formula	symmetry	theory	result
monoclinic BiRhSb	No. 14	r²SCAN	average Bader volume per Rh atom 19.5 Å^3; average Bader volume per Bi atom 25.8 Å^3; average Bader volume per Sb atom 25.0 Å^3
GeSi2P4	P-42m	r²SCAN	average Bader volume per Ge atom 16.4 Å^3; average Bader volume per Si atom 9.5 Å^3; average Bader volume per P atom 24.9 Å^3
Sr3Mg2Al9	Immm	r²SCAN	average Bader volume per Sr atom 19.5 Å^3; average Bader volume per Mg atom 7.9 Å^3; average Bader volume per Al atom 27.3 Å^3
rhombohedral Al₃InPd₄	No. 146	r²SCAN	average Bader volume per Pd atom 21.1 Å^3; average Bader volume per In atom 15.6 Å^3; average Bader volume per Al atom 7.5 Å^3
La3CuGa2	Pnma	r²SCAN	average Bader volume per La atom 26.9 Å^3; average Bader volume per Cu atom 20.3 Å^3; average Bader volume per Ga atom 30.8 Å^3
AgCuS	Fddd	r²SCAN	average Bader volume per Ag atom 19.5 Å^3; average Bader volume per Cu atom 15.8 Å^3; average Bader volume per S atom 21.1 Å^3
monoclinic Sr₂NiP₂O₈	No. 14	r2SCAN+U	average Bader volume per Sr atom 17.1 Å^3; average Bader volume per Ni atom 9.4 Å^3; average Bader volume per P atom 2.8 Å^3; average Bader volume per O atom 15.5 Å^3
triclinic C₄₄H₂₈LiN₄	No. 2	r2SCAN+rVV10	average Bader volume per Li atom 3.4 Å^3; average Bader volume per C atom 10.8 Å^3; average Bader volume per N atom 15.2 Å^3; average Bader volume per H atom 6.5 Å^3
orthorhombic Hf₆C₄P	No. 63	r²SCAN	average Bader volume per Hf atom 12.7 Å^3; average Bader volume per C atom 14.2 Å^3; average Bader volume per P atom 22.7 Å^3
monoclinic UCd₂O₅	No. 15	r²SCAN	average Bader volume per Cd atom 15.5 Å^3; average Bader volume per U atom 14.3 Å^3; average Bader volume per O atom 14.3 Å^3
tetragonal AlCu₂La₅	No. 140	r²SCAN	average Bader volume per La atom 28.2 Å^3; average Bader volume per Cu atom 25.8 Å^3; average Bader volume per Al atom 35.9 Å^3
BaNiIr2	R3m	r²SCAN	average Bader volume per Ba atom 27.9 Å^3; average Bader volume per Ni atom 15.3 Å^3; average Bader volume per Ir atom 23.6 Å^3